Calculated properties

amorphous SiO₂ with 4.1 OH/nm², band of the Si-O stretch of OH bonded to Si (mixed with the bend of OH bonded to Si; motion of the slab's own bonds; the higher in wavenumber of 2 such; one mode per cell) at the reacting site before the step O-H* + O-SiCl3* → (O)2SiCl2* + HCl (earlier: SiCl4 binds at O-H and loses Cl as HCl), 1.5 nm² surface cell | r²SCAN+rVV10 (remark: such values missed their lab check in r2SCAN+rVV10; one small patch, and a learned potential made the glass) | band position (harmonic approximation) 1035 cm-1